DFT results

| formula | system | method | remark | result |
|---|---|---|---|---|
| beta-silicon carbide | Br_C, net charge +3 e | DFT-r2SCAN | - | nearest-neighbor Br–Si distance (4 Si atoms) 2.33 Å; Br–Si stretching force constant for the 4 nearest Si neighbors 5.5 eV/Å² |
| zincblende Ge₀.₅Si₀.₅ | Br_Ge, ordered approximant, net defect charge +1 e | DFT-r2SCAN | rough, as its electronic state depends on the k-points | nearest-neighbor Br–Si distance 2.58 Å; bromine–silicon separation for the 2nd through 4th closest neighboring silicon atoms 2.80 Å |